First-principles data

[effective-mass theory with HSE06 parameters and dopant level, in ionisation statistics] GaAs (dopant: Ge, doping level: 2.2×10¹³/cm³, strain: +0.6%): freeze-out temperature = 36.6 K
[effective-mass theory with HSE06 parameters and dopant level, in ionisation statistics] GaP with 4×10¹³ cm⁻³ Mg at +0.42% strain: freeze-out temperature = 58.1 K